HSE gives Be15FeCu16 (Fm-3m) a density of states N(E) averaged over approximately EF ± 0.4 eV of 0.239 states/eV per atom, a degree of spin polarisation around EF of -9.36 % and a max. atomic spin moment ms of 3.142 μB.
HSE predicts that V3B3C (001) (Cmcm) (5.9-Å-thick slab) (remark: doubtful: it includes the strain energy of another functional's geometry) has a surface formation energy of 3.73 J m-2.
HSE predicts that the (110) surface of Y2PtIn (P4/mmm) (10.0 Å film) has an electron work function of 3.35 eV.
OFR2 predicts that Sn_Al in MgAlB4 (P6/mmm) (1/4 substitution) has a density of states N(E) averaged over approximately EF ± 0.4 eV of 0.099 states/eV per atom.
PET-OMat-S (machine-learned potential) predicts that SrAg2Al2 (P4/nmm) has a frequency of the lowest Γ-point optical mode (negative values denote imaginary frequencies) of 51.14 cm⁻¹.
GGA-PBEsol predicts that SmAgPb (10-10) (P63mc) (4.2-Å-thick slab) (remark: doubtful) has a density of states N(E) averaged over approximately EF ± 0.2 eV of 4.455 states/eV per atom.
r²SCAN gives SrPt2CuGa (100) (I-4m2) (8.3-Å-thick slab) a surface formation energy of 1.12 J m-2.
DFT-LDA gives neutral Zn_Ti (11-fold site) in Ti6ZnTe2 (P-62m) (27-atom host supercell, chemical potentials taken from the elemental phases) (remark: doubtful: it includes the strain energy of another functional's geometry) a defect formation enthalpy ΔHf of 1.24 eV.
DFT-LDA gives the (110) surface of Sr4Mg3Ag (P4/mmm) (14.3 Å film) an electron work function of 1.84 eV.
r²SCAN predicts that neutral V_Pd (site 1 of 4) in Pd9Al2Bi (P4/mmm) (48-atom supercell) has a density of states N(E) averaged over approximately EF ± 0.4 eV of 0.556 states/eV per atom.
GGA-PBEsol predicts that PdPbF6 (R-3m) has a mean atomic volume of 13.3 Å^3/atom.
r²SCAN+SOC predicts that a neutral Zr-on-Au antisite in Zr2AuAg (P4mm) (32-atom cell, from the pure elements) (remark: doubtful: it includes the strain energy of another functional's geometry) has a defect formation enthalpy ΔHf of 2.44 eV.